{"compound": "rhombohedral LaAlO3", "space_group": "R-3c", "system": "vacancy of O next to a vacancy of O, in its lowest form at each charge", "method": "r2SCAN", "remark": "not checked against measurements", "(+1/0) level relative to the valence band maximum [eV]": 3.20}
{"compound": "anatase TiO2 with 1 Be for Ti and 2 Ta for Ti in 16 formula units", "system": "lowest arrangement found, stress-free, space group P1", "method": "LDA", "remark": "not checked against measurements", "computed energy band gap [eV]": 2.14}
{"compound": "splitting of adsorbed cyclo[CH(SiI3)CHCHCHCH] into surface-bound Cp and SiI3 fragments on the RhSi(011) slab terminated by silicon (MnP-type phase, cell edges b < a < c)", "method": "harmonic transition-state theory on rev-vdW-DF2", "remark": "this method missed its lab check on barriers; a reactant or product has no intact minimum", "log10(kf/s⁻¹) at 200 °C": 3.3, "log10(kf/s⁻¹) at 300 °C": 5.2, "log10(kf/s⁻¹) at 400 °C": 6.6, "base-10 logarithm of the reactive sticking coefficient at 300 °C": 0.0}
{"compound": "bare Cu(111) surface", "system": "reaction HfCp(NMe2)3 → Hf(C5H5)(NMe2)2* + NMe2* (HfCp(NMe2)3 = (cyclopentadienyl)tris(dimethylamido)hafnium) at a full inhibitor layer of HCOOH (bound by HCOOH → CHO2* + ½ H2; 6.7 per nm²), 1.48 nm² slab cell, gas phase at 10 Pa", "method": "transition-state theory on optB88-vdW//r2SCAN+rVV10", "remark": "not checked against measurements; a lower path may exist; a surface atom is drawn up, over an unknown barrier; from a constrained structure, not a true saddle; the final products' energy is unknown; the inhibitors move aside, over an unknown barrier; with estimated vibrations", "log10 of the net turnover frequency in s⁻¹ at 150 °C, neglecting competing reactions": -15.1, "log10 of the net turnover frequency in s⁻¹ at 250 °C, neglecting competing reactions": -13.3, "log10 of the net turnover frequency in s⁻¹ at 350 °C, neglecting competing reactions": -12.0}
{"compound": "otherwise Cl-passivated Si(001)-(2 × 1) surface", "system": "reaction SiCl4(g) → SiCl3* + Cl* (dissociative adsorption) at the two atoms of one dimer (bare Si and bare Si), cell area 2.36 nm²", "method": "transition-state theory on rev-vdW-DF2//r2SCAN+rVV10", "remark": "r2SCAN+rVV10 missed its lab check on barriers", "lg(r/s⁻¹) per vacant site for reaction from the gas phase at 400 °C and 1 Torr": 0.8, "lg(r/s⁻¹) per vacant site for reaction from the gas phase at 600 °C and 1 Torr": 1.0, "lg(r/s⁻¹) per vacant site for reaction from the gas phase at 800 °C and 1 Torr": 1.1, "lg(r/s⁻¹) per vacant site for reaction from the gas phase at 1000 °C and 1 Torr": 1.3, "log10 of the rate constant (s⁻¹) for reaction from the adsorbed state at 400 °C": 8.1, "log10 of the rate constant (s⁻¹) for reaction from the adsorbed state at 600 °C": 9.0}
{"compound": "SiHCl3 adsorbed on bare α-Al2O3(0001)", "system": "coverage 0.73 per nm², intact", "method": "r2SCAN+rVV10", "remark": "not checked against measurements; at best metastable, as a reacted form is lower in r2SCAN+rVV10; a bond of the surface opens", "E_slab+ads − E_slab − E_ads,free [eV]": -1.39}
{"compound": "RuAl(110) (clean surface)", "system": "C atom (in C14H17Ru; bonded to H and 2 C, and to Ru of the surface) of reacted Ru(EtCp)2 (split into C14H17Ru (on Al and Ru) and H (on Ru)), surface coverage 1.00 nm⁻²", "method": "RPBE ΔSCF on r2SCAN+rVV10 geometries", "remark": "not checked against measurements; other products may be lower", "carbon 1s core-electron binding energy plus the adsorbate-free surface's work function, relative to C bonded to H, 2 C and Ru in gas-phase bis(ethylcyclopentadienyl)ruthenium(II) (1.43, 1.43 and 2.18 Å from its heavy neighbours) [eV]": -1.37}
{"compound": "ordered In0.125Al0.875N", "space_group": "Cm, #8", "system": "substitutional potassium on the indium site (K_In), chemically ordered alloy", "method": "r2SCAN with HSE06 band edges", "remark": "a further charge may be stable", "most positive stable charge state [e]": 0.00, "lowest thermodynamically stable charge state [e]": -2}
{"compound": "reaction Mo(HN(CH3)2)(N(CH3)2)(NH2)* → Mo(N(CH3)2)(NH2)* + HN(CH3)2* on Mo/N-terminated β-Mo2N(001)", "method": "optB88-vdW//rev-vdW-DF2", "remark": "the same calculation in rev-vdW-DF2 missed its lab check; only an estimate, as no saddle converged", "activation energy from the adsorbed reactant [eV]": 0.81}
{"compound": "interstitial O near the interfaces of the HfO2/SiO2 stack on Si(001)", "system": "6.5 Å into the Si from interface 1, the upper (001) face of Si against SiO2, bonded to 2 Si at charge 0", "method": "HSE06", "remark": "one site in one model; shallow levels aren't counted", "stable charge state throughout the Si band gap [e]": 0.00}
{"compound": "gas-phase reaction BiCl3 + HF → BiFCl2 + HCl", "method": "PBE0-D3(BJ)", "remark": "not checked against measurements; the saddle lies below the separated products; the barrier from the reactants' complex may be much higher", "apparent enthalpy barrier of the single step at 298 K, relative to infinitely separated reactants [kJ/mol]": 33.3, "activation entropy ΔS‡ at 298 K and 1 bar, elementary step, referenced to the isolated reactants [J/(mol K)]": -132}
{"compound": "near-interfacial regular Zn-O bond in model 2 of the amorphous SiO2/InGaZnO4 stack, both layers being amorphous", "system": "0.1 Å into the amorphous SiO2 from interface 1, total charge 0, reaction: Zn-O + H2O → Zn-OH + H-O", "method": "RPBE", "remark": "one path at one site in one model; not checked against measurements", "EFS − E(site⁰) − E(H2O, gas) [eV]": 0.58}
{"compound": "zinc blende ZnSe", "system": "nickel interstitial defect (Ni_i)", "method": "r2SCAN with HSE06 band edges", "remark": "a lower state may be missing; less sure for a partly filled d or f shell; the host's gap may be too narrow", "(+2/+1) level relative to the valence band maximum [eV]": 0.39, "(+2/+1) level's depth below the conduction band minimum [eV]": 2.03, "(+1/0) level relative to the valence band maximum [eV]": 1.36, "(+1/0) level's depth below the conduction band minimum [eV]": 1.06}
{"compound": "amorphous indium gallium zinc oxide with an atomic ratio of In:Ga:Zn = 10:1:1", "system": "In atom (neighbours O at 2.14, 2.19, 2.19, 2.21 and 2.28 Å; H at 1.82 Å; nearest metal Ga at 3.12 Å; 1.82 Å from the defect) at interstitial H (charge -1; as H on metal; nearest metals In at 1.8 Å, In at 2.1 Å, In at 2.9 Å, In at 2.9 Å and In at 3.2 Å)", "method": "r2SCAN", "remark": "such values missed their lab check, which had only other elements; a learned potential made the glass; usually not the lowest form at this charge", "quadrupole coupling constant C_Q of ¹¹⁵In [MHz]": -243, "EFG tensor asymmetry": 0.45}
{"compound": "neutral He atom interacting with a neutral Kr atom in vacuum", "system": "for the lowest state found, signed by the polarity of the krypton end", "method": "scalar-relativistic r2SCAN", "dipole moment at a separation of 0.3 Å [D]": 3.21, "dipole moment at a separation of 0.35 Å [D]": 3.73, "dipole moment at a separation of 0.4 Å [D]": 4.49, "dipole moment at a separation of 0.45 Å [D]": 4.79, "dipole moment at a separation of 0.5 Å [D]": 4.53, "dipole moment at a separation of 0.6 Å [D]": 3.58}
{"compound": "aqueous half-reaction [Co(NH3)(H2O)5]³⁺ + e⁻ ⇌ [Co(NH3)(H2O)5]²⁺", "method": "PBE0-D3(BJ)/SMD//B3LYP-D4 with 12 explicit outer waters", "remark": "the method's mean absolute error on like measurements is 0.19 V", "standard electrode potential vs SHE [V]": 1.85}